First-principles data

compound, space group, functional, result
Al2 Ga1 Ge1 N1 O5, Cm, HSE06, calculated least direct gap 4.20 eV; calculated band gap with spin-orbit coupling 3.83 eV; density 4.91 g/cm³; energy above competing phases 70 meV/atom
MgMnTeO6, P312, HSE06, calculated least direct gap 4.26 eV; calculated band gap with spin-orbit coupling 4.00 eV; density 5.20 g/cm³; energy above competing phases -22 meV/atom
lead(IV) sulfide (PbS2), P-3m1, HSE06+D3, calculated least direct gap 1.01 eV; density 6.58 g/cm³; energy above competing phases 392 meV/atom
LaHBr2, R3m, HSE06, calculated least direct gap 4.94 eV